First-principles data

At the DFT-r2SCAN level, SnRh3CaGe (space group P-6m2, no. 187) shows a number of electrons in occupied 4d states per Rh atom of 8.5, an occupied Rh 4d band centre relative to E_F of -2.34 eV, a number of electrons in occupied 5s states per Sn atom of 1.4, an occupied Sn 5s band centre relative to E_F of -8.17 eV, a number of electrons in occupied 5p states per Sn atom of 2.7 and an occupied Sn 5p band centre relative to E_F of -3.53 eV.

According to r²SCAN+rVV10, C10H9Cl2NO3 (space group P-1, no. 2) has a splitting of the top two valence bands of 0.00 eV.

At the DFT-r2SCAN level, Ca4Mg4O17P4F3 (space group C2, no. 5) shows an average QTAIM charge of Ca of 1.66 e, an average QTAIM charge of Mg of 1.78 e, an average QTAIM charge of P of 3.87 e, an average QTAIM charge of O of -1.56 e and an average QTAIM charge of F of -0.89 e.

At the r²SCAN + SOC level, Bi2PoO4Se (space group P4/mmm) shows a spin splitting of the valence band of 0.00 meV, a valence-band spin-splitting coefficient α of 0.00 eV Å, a spin splitting Δ_CB of 0.00 meV and a spin-splitting strength α in the conduction band of 0.00 eV Å.